Computed values

crystal	case	functional	remark	C_Q (e²qQ/h) of ⁷¹Ga [MHz]	asymmetry parameter of the nuclear quadrupole interaction
a-InGaZnO4 model prepared by cooling at 270 K/ps	Ga atom (bonded to 4 O; 3.87 Å from the defect) at an O vacancy holding two H (charge +2; as one H on metal and a hydroxyl; the missing O was bonded to 1 In, 1 Ga and 2 Zn; nearest metals Ga at 1.8 Å, In at 2.1 Å, Zn at 2.4 Å, Zn at 2.5 Å and In at 3.5 Å)	DFT-r2SCAN	such values missed their lab check; a learned potential made the glass	10.6	0.73